Computed values

Task: estimate the r2SCAN+rVV10 result for Ni₅Ta [Cmmm, no. 65].
Answer: ΔEf -0.20 eV/atom

Q: What does DFT-HSE06 give for CuI₆Mg₂ [C2/m, no. 12] (remark: doubtful: it includes the strain energy of another functional's geometry)?
A: The ΔEf is -0.87 eV/atom.

Q: What does DFT-r2SCAN give for CsNaZn2P2 [P-3m1]?
A: The ΔEf is -0.54 eV/atom.

Task: estimate the DFT-r2SCAN result for Cs₂S₃SeSrZn₂ [Cm, no. 8].
Answer: ΔEf -1.47 eV/atom